According to r²SCAN, Ba3In2Ge3 [Cmcm, no. 63] has an average Bader volume of Ba of 30.4 Å³, an average Bader volume of In of 27.0 Å³ and an average Bader volume of Ge of 34.4 Å³.

According to r²SCAN+rVV10, La5AlTe4 [I4/m] has a D(EF) of 0.44 per eV per atom.

At the r²SCAN level, Li4MnU3Se8 [R-3m, no. 166] shows a barycentre of the filled part of the Se 4p band referenced to the Fermi energy of -3.41 eV.

According to r²SCAN+rVV10, Tl2HgBr8 [C2/m, no. 12] has an enthalpy of formation of -0.5 eV atom⁻¹.

According to r²SCAN, BaMg11 [I41/amd, no. 141] has an unscreened Drude plasma energy of 3.11 eV, a minimum unscreened plasma energy over polarizations of 2.83 eV, a lowest plasmon energy of 9.97 eV, a −Re(ε)/Im(ε) at a wavelength of 633 nm of 1.5, a solar-weighted absorptance of an optically thick sample of 20 % and a daylight transmittance of a 10 nm film of 23 %.

At the r²SCAN+rVV10 shifted to the HSE06 gap level, CsCuS6 [P-1, no. 2] shows an index of refraction at 589 nm along a principal axis tilted 12° from a of 2.25, an index of refraction at 589 nm for light polarized 16° from the c-axis of 2.61 and a RI (λ = 589 nm, close to the ac-plane normal) of 2.88.

According to r²SCAN+rVV10, Cs2GeBr2Cl4 [I4/mmm, no. 139] has an elastic constant C11 of 28.3 GPa, an elastic constant C12 of 7.3 GPa, an elastic constant C13 of 12.0 GPa, an elastic constant C33 of 20.2 GPa, an elastic constant C44 of 11.3 GPa and an elastic constant C66 of 6.8 GPa.

At the r²SCAN+U level, Mg30ZnMnO32 [P4/mmm, no. 123] shows an E_above_hull of 7 meV per atom and a D_calc of 3.77 g/cc.

According to HSE, Ba6Bi3P [P21/c] has a calculated minimum direct band gap of 0.97 eV, a calculated electronic band gap Eg with SOC included of 0.64 eV and a calculated minimum direct band gap with spin-orbit coupling of 0.66 eV.

According to r²SCAN, Ba3Ta5O15 [P4/mbm] has an average Bader volume of Ba of 22.4 Å³, an average Bader volume of Ta of 9.2 Å³ and an average Bader volume of O of 13.6 Å³.

According to r²SCAN, Lu6NpO12 [R-3, no. 148] has a μ0M of 0.046 T.

According to r²SCAN, TiRu3Ga2 [P4/mmm, no. 123] has a lightness (L*) of 75, a redness (a*) of -3, a yellowness (b*) of -5 and a CIELAB chroma of 6.

According to r²SCAN, YNi3Cu2 [P6/mmm, no. 191] has an Im ε_inter at ħω = 0.5 eV of 61, an Im ε_inter at ħω = 0.75 eV of 75, an Im ε_inter at ħω = 1 eV of 49, an Im ε_inter at ħω = 1.25 eV of 37, an Im ε_inter at ħω = 1.5 eV of 31 and an Im ε_inter at ħω = 2 eV of 18.

According to r²SCAN, WNiIr2 [I4/mmm, no. 139] has an average net Bader charge per W atom of 1.25 e, an average net Bader charge per Ni atom of 0.09 e and an average net Bader charge per Ir atom of -0.67 e.

At the r²SCAN+U level, NiCrO4·H2O [C2/c, no. 15] shows a nearest-neighbour O–H distance of 0.99 angstrom, a nearest-neighbour Cr–O distance of 1.63 angstrom and a nearest-neighbour Ni–O distance of 1.98 angstrom.

At the r²SCAN level, Sc5PtAg4 [P4/mmm, no. 123] (remark: metallic, and in good metals electrons carry most of the heat) shows a Pugh's ductility index (B/G) of 2.70, a longitudinal speed of sound of 4.49 km/s, a speed of sound (transverse waves) of 2.24 km/s, a Debye sound velocity vD of 2.51 km/s, a Debye temperature of 278 K and a lower limit of lattice thermal conductivity of 0.69 W m⁻¹ K⁻¹.

According to r²SCAN, Mn2CoPt5 [Pbam, no. 55] has an average net Bader charge per Mn atom of 1.07 e, an average net Bader charge per Co atom of 0.54 e and an average net Bader charge per Pt atom of -0.54 e.

According to r²SCAN+rVV10, C17H18OS2 [Iba2] has an energy offset between the first and second valence bands of 0.03 eV.

According to r²SCAN+rVV10, C6H12O4 [P2/c, no. 13] has an electron effective mass at 2° from the a axis of 12 m0 and a conduction-band effective mass along b of 12 m0.

According to r²SCAN, CaMnNb2N4 [Cmcm] (remark: metallic, and in good metals electrons carry most of the heat) has a Pugh's ductility index (B/G) of 1.68, a longitudinal speed of sound of 7.63 km/s, a speed of sound (transverse waves) of 4.40 km/s, a Debye sound velocity vD of 4.88 km/s, a Debye temperature of 644 K and a lower limit of lattice thermal conductivity of 1.8 W m⁻¹ K⁻¹.

At the r²SCAN+U level, Bi2NiPtO6 [R3, no. 146] shows an elastic constant C11 of 229 GPa, an elastic constant C12 of 145 GPa, an elastic constant C13 of 82.6 GPa, an elastic constant C33 of 137 GPa, an elastic constant C44 of 62.1 GPa and an elastic constant C14 of -4.1 GPa.

According to r²SCAN, Sc3Sb2Se [Immm, no. 71] has a shear elastic modulus of 46.4 GPa, a tensile modulus of 115 GPa, a Poisson's ratio of 0.24, a D_calc of 5.32 g/cc, a bulk modulus (K) of 74.4 GPa and an A^U of 0.71.

At the r²SCAN level, TiZnSn [Cmmm, no. 65] shows an Im ε_inter at ħω = 3 eV of 14 and an Im ε_inter at ħω = 5 eV of 15.

According to HSE, AgIn2Te3At [Cm, no. 8] has a calculated E_gap of 1.1 eV.

According to r²SCAN, Y2Pd2Sn [Immm, no. 71] has an ε′(633 nm) of -5.1 and an imaginary relative permittivity (2nk) at 633 nm of 16.

According to r²SCAN, NaPd3O4 [Pm-3n, no. 223] has an average Bader volume of Na of 7.2 Å³, an average Bader volume of Pd of 14.0 Å³ and an average Bader volume of O of 10.5 Å³.

According to r²SCAN+rVV10, C40H32N2O4 [P-1] has a nearest-neighbour H–O distance of 0.99 angstrom, a nearest-neighbour H–N distance of 1.02 angstrom, a nearest-neighbour C–H distance of 1.08 angstrom, a NN C–C separation of 1.21 angstrom and a nearest-neighbour C–O distance of 1.24 angstrom.

At the r²SCAN level, Ti2IrAl [F-43m, no. 216] shows an Im ε_inter at ħω = 0.5 eV of 27, an Im ε_inter at ħω = 0.75 eV of 6.4, an Im ε_inter at ħω = 1 eV of 1.1, an Im ε_inter at ħω = 1.25 eV of 4.1, an Im ε_inter at ħω = 1.5 eV of 14 and an Im ε_inter at ħω = 2 eV of 33.

At the r²SCAN level, V3Cr [R-3m] shows a number of 3d electrons per vanadium atom in filled states of 4.0, a barycentre of the filled part of the V 3d band referenced to the Fermi energy of -1.47 eV, a number of 3d electrons per chromium atom in filled states of 5.2 and a barycentre of the filled part of the Cr 3d band referenced to the Fermi energy of -1.75 eV.

At the r²SCAN+rVV10 level, ZnAl2Cl8 [C2/m, no. 12] shows a calculated E_gap of 4.9 eV.

According to r²SCAN+U, V6O7F5 [P1, no. 1] has an electron effective mass along a direction 7° from [1−11] of 3.8 m0, an electron effective mass along a direction 28° from [1−1−1] of 5.0 m0 and an electron effective mass along a direction 19° from [110] of 7.7 m0.

At the r²SCAN level, PbZn2F6 [P-31m] shows an enthalpy of formation of -2.6 eV atom⁻¹.